Calculations on monoclinic NbZr2SiN2 in #8 with PET-MAD-S 1.6 (machine-learned potential) yield a cell volume per atom of 15.4 Å³/atom.
With PBE+D3(BJ), we obtain for a two-dimensional structure of orthorhombic MoSeTe in #31 (2-layer) a near-Fermi-level density of states (DOS, window half-width ≈ 0.2 eV) of 0.304 states/eV per atom.
Calculations on monoclinic Sb3GaSe4Te2 in #8 with PET-MAD-S 1.6+D3(BJ) (machine-learned potential) yield a minimum optical phonon frequency ω_min at the Γ point (imaginary modes negative) of -32.56 cm⁻¹.
Calculations on wolframite-type TaScO4 in #13 with HSEsol yield a calculated band gap of 5.68 eV.
Calculations on the (11-20) facet of trigonal In2PSb in #156 (t_film = 4.4 Å) with WC yield a calculated minimum vertical band gap of 1.673 eV.
With PBE, we obtain for orthorhombic barium strontium hafnium oxide (BaSrHf2O6) in #65 an orientationally averaged effective hole mass (harmonic average) of 1.264 m₀.
Calculations on a neutral Nb vacancy in NbSF2 in P4/mmm (32-atom cell, from the pure elements) with PBE yield an E_form of 0.78 eV.
Calculations on the (10-10) facet of wurtzite SnC (film thickness: 15.4 Å, termination: H) with r2SCAN yield a conduction band minimum below the vacuum level of 2.82 eV.